Computed values

crystal	symmetry	functional	result
LiWN2	P63/mmc, No. 194	r2SCAN	polarised reflectance contrast ΔR at 633 nm 1 points
MgSn2S4	Fd-3m, No. 227	r2SCAN	polarised reflectance contrast ΔR at 633 nm 0 points; average interband ε_2 from 800 to 2500 nm 0.0; mean absorption cross section per unit volume of a small sphere in water at wavelengths from 700 to 1350 nm 14.2 μm² per μm³; mean absorption cross section per unit volume of a small sphere in water at wavelengths from 400 to 700 nm 4.5 μm² per μm³